Compound; Case; Functional; Remark; Result
the gas-phase dissociative electron attachment e⁻ + Fe(CO)4(CNMe) → Fe(CO)3(CNMe)⁻ + CO; CNMe: methyl isocyanide; PBE0-D3(BJ)//ωB97X-D3(BJ); "not checked against measurements; the double hybrid and the other functionals disagree"; minimum energy thermochemically required for the reaction at 0 K -0.03 eV
CH3N* → CH2N* + H* on Ru(0001); -; harmonic transition-state theory on RPBE//rev-vdW-DF2; -; "log10 of the forward rate constant in s⁻¹ at 200 °C 5.2; log10 of the forward rate constant in s⁻¹ at 300 °C 6.5; log10 of the forward rate constant in s⁻¹ at 400 °C 7.4; base-10 logarithm of the per-site reverse rate constant in s⁻¹ at 300 °C and unit coverages 6.9"
SiOCH model surface of methylated a-SiO2 (2.8 Si-CH3/nm², 1.4 OH/nm²); full inhibitor layer of CF3COOH (bound by CF3COOH + OH* → C2O2F3* + H2O), 0.7 molecules per nm² in a 1.45 nm² surface cell; r2SCAN+rVV10; "another form might fill its gaps; one patch of a glass that a learned potential made; the slab may have a lower form; this layer may not form"; "slab HOMO energy vs. vacuum -7.91 eV; lowest unoccupied level of the slab relative to vacuum -2.34 eV"
Ti(0001) under 1.5% of biaxial tension; -; r2SCAN+rVV10; -; workfunction 4.02 eV